DFT results

Formula, System, Functional, Remark, Initial-state Ga 1s core-level shift (CLS) from the mean Ga binding energy in the defect-free film [eV], "Ga 1s BE shift (initial state only, same atom, defective minus pristine) [eV]"
low-density a-InGaZnO4 model with ρ = 5.53 g·cm⁻³, "Ga atom (bonded to 4 O; 3.93 Å from the defect) at interstitial H (charge -1; as H on metal; nearest metals Zn at 1.7 Å, Zn at 1.7 Å, Ga at 3.3 Å, Zn at 3.5 Å and In at 3.7 Å)", DFT (r2SCAN), "not checked against measurements; a learned potential made the glass; usually not the lowest form at this charge; without the cell's charged background, about 0.2 eV higher per unit of positive charge; with the core hole its sign may differ", -0.06, -0.21